Computed values

Calculations on cubic Pb5Rh4Sn3 [P-43m] with MACE-MPA-0 (machine-learned potential) yield a Voigt–Reuss–Hill shear modulus of 20.56 GPa, a Young's modulus (Voigt–Reuss–Hill average) of 55.81 GPa, a maximum phonon frequency at Γ (simulation cell) of 134.2 cm⁻¹, a formation energy referenced to the Fm-3m phases of RhSn2 and RhPb2 of 23.84 meV per atom, a Poisson's ratio (Voigt–Reuss–Hill average) of 0.357 and a longitudinal sound speed in the polycrystalline material of 2.973 km/s. Calculations on rhombohedral C5Nb2Si2Zr [R3m] with PET-OMat-S (machine-learned potential) (remark: doubtful: the cell is unstable against strain in DFT) yield a Voigt–Reuss–Hill shear modulus of 50.53 GPa, a Young's modulus (Voigt–Reuss–Hill average) of 138.1 GPa, a C11 of 282.6 GPa, a C12 of 107.4 GPa, a C13 of 115.3 GPa and a C33 of 318.1 GPa. Calculations on triclinic Cd2Mg3O6Zn [P1] with MACE-MPA-0 (machine-learned potential) yield a Voigt–Reuss–Hill shear modulus of 33.69 GPa, a Young's modulus (Voigt–Reuss–Hill average) of 90.69 GPa, a Poisson's ratio (Voigt–Reuss–Hill average) of 0.346, a longitudinal sound speed in the polycrystalline material of 5.544 km/s, a polycrystalline shear wave velocity of 2.691 km/s and a Debye temperature ΘD from the average sound velocity of 376.6 K. With PBEsol, we obtain for tetragonal Ru3W5 [P-4m2] a Voigt–Reuss–Hill shear modulus of 121.3 GPa, a Young's modulus (Voigt–Reuss–Hill average) of 323.6 GPa, a C11 of 593.7 GPa, a C12 of 176.2 GPa, a C13 of 199.8 GPa and a C33 of 583.2 GPa. With PBEsol, we obtain for monoclinic Ba4BrIP2 [P2/m] a Voigt–Reuss–Hill shear modulus of 15.56 GPa, a Young's modulus (Voigt–Reuss–Hill average) of 39.63 GPa, a Poisson's ratio (Voigt–Reuss–Hill average) of 0.273, a longitudinal sound speed in the polycrystalline material of 3.317 km/s and a polycrystalline shear wave velocity of 1.852 km/s. With PBEsol, we obtain for rhombohedral Hg7S4Se3 [R3m] a Voigt–Reuss–Hill shear modulus of 14.89 GPa, a Young's modulus (Voigt–Reuss–Hill average) of 41.02 GPa, a C11 of 76.86 GPa, a C12 of 48.79 GPa, a C13 of 40.35 GPa and a C33 of 88.42 GPa. With EAM (force field), we obtain for Cu2Au2Ag [C2/c] a Voigt–Reuss–Hill shear modulus of 33.97 GPa, a Young's modulus (Voigt–Reuss–Hill average) of 94.22 GPa, a maximum phonon frequency at Γ (simulation cell) of 198.2 cm⁻¹, a formation energy referenced to the Immm phases of Au4Ag and Cu4Ag of -86.55 meV per atom, a Poisson's ratio (Voigt–Reuss–Hill average) of 0.387 and a longitudinal sound speed in the polycrystalline material of 3.643 km/s. With PET-OMat-S (machine-learned potential), we obtain for MoIr2Cu [P4/mmm] a Voigt–Reuss–Hill shear modulus of 116.9 GPa, a Young's modulus (Voigt–Reuss–Hill average) of 301.5 GPa, a C11 of 440.0 GPa, a C12 of 119.2 GPa, a C13 of 187.6 GPa and a C33 of 294.8 GPa. Calculations on cubic AuClCsRb [F-43m] with PET-MAD-S 1.6+D3(BJ) (machine-learned potential) yield a Voigt–Reuss–Hill shear modulus of 9.13 GPa, a Young's modulus (Voigt–Reuss–Hill average) of 22.54 GPa, a C11 of 30.63 GPa, a C12 of 5.94 GPa, a C44 of 7.45 GPa and a Poisson's ratio (Voigt–Reuss–Hill average) of 0.235. Calculations on monoclinic silver gallate [C2/m] with PET-OMAD-S (machine-learned potential) yield a Voigt–Reuss–Hill shear modulus of 45.80 GPa, a Young's modulus (Voigt–Reuss–Hill average) of 124.5 GPa, a maximum phonon frequency at Γ (simulation cell) of 639.8 cm⁻¹, a Poisson's ratio (Voigt–Reuss–Hill average) of 0.359, a longitudinal sound speed in the polycrystalline material of 5.348 km/s and a polycrystalline shear wave velocity of 2.506 km/s. With MACE-MPA-0 (machine-learned potential), we obtain for tetragonal AlTi2Zn [I4/mmm] a Voigt–Reuss–Hill shear modulus of 65.63 GPa, a Young's modulus (Voigt–Reuss–Hill average) of 166.9 GPa, a C11 of 178.7 GPa, a C12 of 83.86 GPa, a C13 of 100.8 GPa and a C33 of 166.1 GPa. Calculations on tetragonal F2Ga2MoO8W [P-4m2] with PET-OMat-S (machine-learned potential) yield a Voigt–Reuss–Hill shear modulus of 39.80 GPa, a Young's modulus (Voigt–Reuss–Hill average) of 102.3 GPa, a maximum phonon frequency at Γ (simulation cell) of 954.6 cm⁻¹, a Poisson's ratio (Voigt–Reuss–Hill average) of 0.284, a longitudinal sound speed in the polycrystalline material of 5.118 km/s and a polycrystalline shear wave velocity of 2.808 km/s. Calculations on cubic HgInNiRh [F-43m] with MACE-MPA-0 (machine-learned potential) yield a Voigt–Reuss–Hill shear modulus of 26.46 GPa, a Young's modulus (Voigt–Reuss–Hill average) of 74.36 GPa, a C11 of 138.2 GPa, a C12 of 126.8 GPa, a C44 of 63.53 GPa and a Poisson's ratio (Voigt–Reuss–Hill average) of 0.405. With PET-OMat-S (machine-learned potential), we obtain for tetragonal HfN2Zn [I4_1/amd] a Voigt–Reuss–Hill shear modulus of 89.92 GPa, a Young's modulus (Voigt–Reuss–Hill average) of 231.2 GPa, a C11 of 373.9 GPa, a C12 of 190.7 GPa, a C13 of 136.5 GPa and a C33 of 158.0 GPa. With SevenNet-0 (machine-learned potential), we obtain for tetragonal ILaO4Sb2 [P4/mmm] a Voigt–Reuss–Hill shear modulus of 18.86 GPa, a Young's modulus (Voigt–Reuss–Hill average) of 50.37 GPa, a C11 of 125.6 GPa, a C12 of 60.01 GPa, a C13 of 22.26 GPa and a C33 of 54.79 GPa. Calculations on monoclinic AuBr3IKRb [Pm] with SevenNet-l3i5 (machine-learned potential) yield a Voigt–Reuss–Hill shear modulus of 3.64 GPa, a Young's modulus (Voigt–Reuss–Hill average) of 9.26 GPa, a Poisson's ratio (Voigt–Reuss–Hill average) of 0.271, a longitudinal sound speed in the polycrystalline material of 1.717 km/s, a polycrystalline shear wave velocity of 0.963 km/s and a Debye temperature ΘD from the average sound velocity of 92.12 K. Calculations on K2NaZnF6 [Fm-3m] with PBEsol yield a Voigt–Reuss–Hill shear modulus of 19.62 GPa, a Young's modulus (Voigt–Reuss–Hill average) of 51.35 GPa, a C11 of 82.49 GPa, a C12 of 25.91 GPa, a C44 of 15.30 GPa and a Poisson's ratio (Voigt–Reuss–Hill average) of 0.309. Calculations on monoclinic Cr3Rb3STe5 [Cm] with PBEsol yield a Voigt–Reuss–Hill shear modulus of 21.10 GPa, a Young's modulus (Voigt–Reuss–Hill average) of 53.48 GPa, a maximum phonon frequency at Γ (simulation cell) of 251.5 cm⁻¹, a highest spin moment of any atom of 2.983 Bohr magnetons, a formation energy referenced to the R3m phases of RbCrS2 and RbCrTe2 of 28.24 meV per atom and a Poisson's ratio (Voigt–Reuss–Hill average) of 0.267. With PET-OMAD-S (machine-learned potential), we obtain for tetragonal AlCaHfPt2 [I-4m2] a Voigt–Reuss–Hill shear modulus of 25.40 GPa, a Young's modulus (Voigt–Reuss–Hill average) of 70.81 GPa, a C11 of 122.3 GPa, a C12 of 104.5 GPa, a C13 of 92.63 GPa and a C33 of 189.7 GPa. With PET-OMAD-S (machine-learned potential), we obtain for cubic AgCaSbSr [F-43m] a Voigt–Reuss–Hill shear modulus of 23.37 GPa, a Young's modulus (Voigt–Reuss–Hill average) of 58.28 GPa, a C11 of 74.28 GPa, a C12 of 20.42 GPa, a C44 of 21.26 GPa and a Poisson's ratio (Voigt–Reuss–Hill average) of 0.247. Calculations on tetragonal La4O4PbSn3 [I4mm] with MACE-MPA-0 (machine-learned potential) yield a Voigt–Reuss–Hill shear modulus of 17.52 GPa, a Young's modulus (Voigt–Reuss–Hill average) of 47.98 GPa, a maximum phonon frequency at Γ (simulation cell) of 469.6 cm⁻¹, a formation energy referenced to the P4/nmm phases of LaSnO and LaPbO of 3.076 meV per atom and a Poisson's ratio (Voigt–Reuss–Hill average) of 0.369. Calculations on orthorhombic B2NiPr [Amm2] with MACE-MPA-0 (machine-learned potential) (remark: not the ground state; doubtful: it relaxed to a cell whose proportions differ from the given one's by over 8%) yield a Voigt–Reuss–Hill shear modulus of 60.00 GPa, a Young's modulus (Voigt–Reuss–Hill average) of 154.4 GPa, a Poisson's ratio (Voigt–Reuss–Hill average) of 0.286, a longitudinal sound speed in the polycrystalline material of 5.681 km/s, a polycrystalline shear wave velocity of 3.109 km/s and a Debye temperature ΘD from the average sound velocity of 420.4 K. With MACE-MPA-0 (machine-learned potential), we obtain for monoclinic Al5Cu2Ru3 [P2/m] a Voigt–Reuss–Hill shear modulus of 93.63 GPa, a Young's modulus (Voigt–Reuss–Hill average) of 236.9 GPa, a Poisson's ratio (Voigt–Reuss–Hill average) of 0.265, a longitudinal sound speed in the polycrystalline material of 6.475 km/s, a polycrystalline shear wave velocity of 3.661 km/s and a Debye temperature ΘD from the average sound velocity of 509.9 K. Calculations on BaAg2SiSe4 [I222] with PBEsol yield a Voigt–Reuss–Hill shear modulus of 15.25 GPa, a Young's modulus (Voigt–Reuss–Hill average) of 40.72 GPa, a maximum phonon frequency at Γ (simulation cell) of 406.1 cm⁻¹, a Poisson's ratio (Voigt–Reuss–Hill average) of 0.335, a longitudinal sound speed in the polycrystalline material of 3.275 km/s and a polycrystalline shear wave velocity of 1.632 km/s.